Computed values

compound; space group; method; electronic density of states at the Fermi level N(E_F) [per eV per atom]
tetragonal Rh9Fe2Cr; P4/mmm; r2SCAN meta-GGA; 0.82
monoclinic TlRb2TeSe; P2_1/m; r2SCAN+rVV10; 0.12